Computed values

formula	symmetry	system	theory	total energy per atom referenced to zero strain [meV per atom]	uniaxial tensile stress (negative in compression) [GPa]
cubic ordered Ga0.75Al0.25N	P-43m, cubic	uniaxially strained by +0.8% along [001]	r²SCAN	0.386	1.458